Calculated properties

ReLa$_{2}$O$_{6}$ (space group I4/mmm, no. 139) by DFT (PBE) → E$_{form}$ -2.63 eV per atom
Mn3Co6Ge2As (space group I4/mmm) by r2SCAN meta-GGA → E$_{form}$ -0.25 eV per atom
LuMg3N3 (space group R-3) by r2SCAN meta-GGA → E$_{form}$ -1.06 eV per atom
CuFeF5 (space group P-1) by r²SCAN+U → E$_{form}$ -2.27 eV per atom
CaCePt2 (space group Fm-3m) by DFT (PBE) → E$_{form}$ -0.94 eV per atom
MgKCl$_{3}$ (space group Pm$\bar{3}$m, no. 221) by r2SCAN meta-GGA → E$_{form}$ -2.20 eV per atom
CdBaH$_{4}$ (space group Cmc2$_{1}$, no. 36) by r2SCAN meta-GGA → E$_{form}$ -0.30 eV per atom
SnK$_{2}$O$_{2}$F$_{2}$ (space group I4/mmm, no. 139) by r²SCAN+rVV10 → E$_{form}$ -2.46 eV per atom
CrNaS$_{2}$ (space group R3m, no. 160) by DFT (PBE) → E$_{form}$ -0.95 eV per atom
Rh$_{3}$U$_{2}$Si (space group R$\bar{3}$m, no. 166) by DFT (PBE) → E$_{form}$ -0.74 eV per atom
Ba2Cd3Al (space group P63/mmc) by r²SCAN+rVV10 → E$_{form}$ -0.32 eV per atom
K2CdPdF6 (space group Fm-3m) by r2SCAN meta-GGA → E$_{form}$ -2.38 eV per atom
Zr$_{2}$CH$_{2}$ (space group P$\bar{3}$m1, no. 164) by DFT (PBE) → E$_{form}$ -0.81 eV per atom
Al$_{2}$La$_{2}$I (space group P6$_{3}$/mmc, no. 194) by DFT (PBE) → E$_{form}$ -0.79 eV per atom
Sr2CuTaO6 (space group Fm-3m) by DFT (PBE) → E$_{form}$ -2.34 eV per atom
KB5C (space group I4/mmm) by r2SCAN meta-GGA → E$_{form}$ -0.19 eV per atom